{"compound": "hexagonal PdNiSn", "space_group": "#189", "method": "MACE-MPA-0 (machine-learned potential)", "remark": "without LO-TO splitting", "top optical phonon [cm⁻¹]": 210}
{"compound": "MgNbCo2", "space_group": "Fm-3m", "system": "(110) surface, 6.3 Å film", "method": "HISS", "calculated band gap [eV]": 0.00}
{"compound": "BaSrAg2Te2F2", "space_group": "P4mm", "system": "S substituting for F, 1 in 8", "method": "DFT (r2SCAN)", "lattice constant a [Å]": 4.470, "lattice constant c [Å]": 9.956, "mean distance from the doped site to its 4 nearest neighbours [Å]": 2.799, "change in volume per atom [%]": 3.891}
{"compound": "trigonal hafnium tungstate", "space_group": "#164", "method": "rVV10", "remark": "doubtful: it relaxed to a cell whose proportions differ from the given one's by over 8%", "calculated band gap [eV]": 3.67}
{"compound": "monoclinic MgCdSSe(010) slab", "space_group": "#8", "system": "10.4 Å film", "method": "HISS", "electron affinity [eV]": 3.46}
{"compound": "monoclinic WPO5", "space_group": "#15", "system": "As_O center (site 2 of 3), 1 in 20", "method": "hybrid DFT (HSE06)", "remark": "doubtful: the cells may differ in a second way, such as a distortion that only some of them made, so their differences needn't come from the stated change", "density of states within about 0.4 eV of the Fermi level [states/eV per atom]": 0.201}
{"compound": "LaIrSiP", "space_group": "P4/nmm", "system": "neutral P vacancy, 32-atom cell", "method": "r2SCAN-L", "density of states within about 0.4 eV of the Fermi level [states/eV per atom]": 0.366}
{"compound": "cubic IrSn2", "space_group": "#225", "system": "Ti_Sn center, 1 in 16", "method": "PBEsol+DMFT", "largest lasting moment of a d shell in the paramagnet [μB]": 0.091, "largest instantaneous moment of a d shell [μB]": 1.571}
{"compound": "monoclinic Au3InSbBi(001) slab", "space_group": "#11", "system": "8.8 Å film", "method": "rev-vdW-DF2", "density of states within about 0.2 eV of the Fermi level [states/eV per atom]": 0.397}
{"compound": "rhombohedral Ti8SiC3", "space_group": "#166", "system": "Hf_Ti center (3-fold site), 1 in 16", "method": "DFT (r2SCAN)", "lattice constant a [Å]": 6.200, "lattice constant c [Å]": 16.18, "mean distance from the doped site to its 3 nearest neighbours [Å]": 2.278, "change in volume per atom [%]": 0.971}
{"compound": "tetragonal W4Mn(100) slab", "space_group": "#87", "system": "10.3 Å film", "method": "r2SCAN+rVV10", "remark": "doubtful: it includes the strain energy of another functional's geometry", "surface energy [J/m²]": 3.78}
{"compound": "trigonal sodium hexafluorotitanate", "space_group": "#162", "system": "S_F center, 1 in 18", "method": "DFT (LDA)", "net spin moment of the cell [μB]": 1, "largest spin moment on one atom [μB]": 0.462}